Calculated properties

We ran PET-MAD-S 1.6 (machine-learned potential) on Bi substituting for Te in Ga2SeTe2 in Cm (1 in 14) and found that its substitution energy E_sub is 1.2 eV.
We ran SevenNet-l3i5 (machine-learned potential) on In substituting for Hf (13-fold site) in Hf5Te4 in I4/m (1 in 15) and found that its substitution energy E_sub is 1.5 eV.
We ran GGA-PBEsol on Al substituting for Ga in Ir2Ni5Ga in Fmmm (1 in 4) and found that its substitution energy E_sub is -0.6 eV.
When Al substituting for Cd (site 2 of 2) in Ba2Cd2As3 in C2/m (1 in 12) is calculated with BLYP+D3 (remark: doubtful: it includes the strain energy of another functional's geometry), the substitution energy E_sub is -0.5 eV.
When I substituting for Cl (2-fold site) in K2NaIrCl6 in I4/m (1 in 18) is calculated with rev-vdW-DF2 (remark: doubtful: it includes the strain energy of another functional's geometry), the substitution energy E_sub is 0.9 eV.
When chromium-site nickel in MAX-phase Cr2GaN (1 in 16) is calculated with MACE-MPA-0 (machine-learned potential), the substitution energy E_sub is 0.5 eV.
When bismuth-site antimony in CaBi2O4 in C2/m (1 in 8) is calculated with HSE (remark: doubtful: it includes the strain energy of another functional's geometry), the substitution energy E_sub is -0.5 eV.
We ran MACE-MPA-0 (machine-learned potential) on aluminum-site lead (site 2 of 2) in La5InAl4 in P4/mmm (1 in 16) and found that its substitution energy E_sub is -0.2 eV.
We ran r²SCAN+rVV10 on titanium-site bismuth in a sheet of HfTi2Te6 (1 in 8) (remark: doubtful: it includes the strain energy of another functional's geometry) and found that its substitution energy E_sub is 2.4 eV.
We ran r²SCAN on tungsten-site vanadium in CaWO4 in C2/c (1 in 4) (remark: doubtful) and found that its substitution energy E_sub is 1.9 eV.
We ran HSE on molybdenum-site tungsten in A15 Mo3Si (1 in 24) (remark: doubtful: it includes the strain energy of another functional's geometry) and found that its substitution energy E_sub is 0.4 eV.
We ran GGA-PBEsol on aluminum-site tin in SrGa3Al4 in P4/mmm (1 in 16) (remark: doubtful) and found that its substitution energy E_sub is 0.4 eV.
We ran HSE on Bi substituting for Sb (next to 3 Ca, 1 Hf and 2 Zr) in Ca2HfZrSb4 in P2/m (1 in 16) and found that its substitution energy E_sub is 0.5 eV.
When strontium-site calcium (10-fold site) in Sr3AlO4F in I4/mcm (1 in 12) is calculated with GGA-PBEsol, the substitution energy E_sub is 0.4 eV.
We ran HSE on Al substituting for Ge (next to 1 Ge, 2 Ir and 1 Rh) in Ca2IrRhGe4 in Amm2 (1 in 16) (remark: doubtful: it includes the strain energy of another functional's geometry) and found that its substitution energy E_sub is -0.5 eV.
We ran r²SCAN+rVV10+SOC on germanium-site bismuth in Ti4Co7Ge6 in Im-3m (1 in 12) (remark: doubtful: it includes the strain energy of another functional's geometry) and found that its substitution energy E_sub is 2.7 eV.
We ran mBEEF on Ge substituting for O (site 3 of 4) in NbVO5 in Pnma (1 in 20) (remark: doubtful: it includes the strain energy of another functional's geometry) and found that its substitution energy E_sub is 5.4 eV.
We ran HSE06+D3(BJ) on Pb substituting for Ga (site 2 of 2) in γ-GaSe in R3m (1 in 14) (remark: doubtful: it includes the strain energy of another functional's geometry) and found that its substitution energy E_sub is 2.2 eV.
When Hf substituting for Zr in ZrMoSi4C6 in Pmm2 (1 in 4) is calculated with GGA-PBEsol, the substitution energy E_sub is -0.1 eV.
When silicon-site cadmium in SiO2 in I-42d (1 in 16) is calculated with r²SCAN+rVV10, the substitution energy E_sub is 11.3 eV.
We ran GGA-PBEsol on gold-site mercury in Mg2PdAu4Zn in P4/mmm (1 in 16) and found that its substitution energy E_sub is 0.4 eV.
We ran r²SCAN-L on aluminum-site mercury in Heusler TiCu2Al (1 in 8) (remark: doubtful: it includes the strain energy of another functional's geometry) and found that its substitution energy E_sub is 1.3 eV.
When Te substituting for S (site 2 of 2) in Cd5OS4 in I-4m2 (1 in 12) is calculated with SOGGA (remark: doubtful: it includes the strain energy of another functional's geometry), the substitution energy E_sub is 0.8 eV.
We ran r²SCAN on tungsten-site zirconium (15-fold site) in W5Si3 in C2/c (1 in 20) and found that its substitution energy E_sub is -1.2 eV.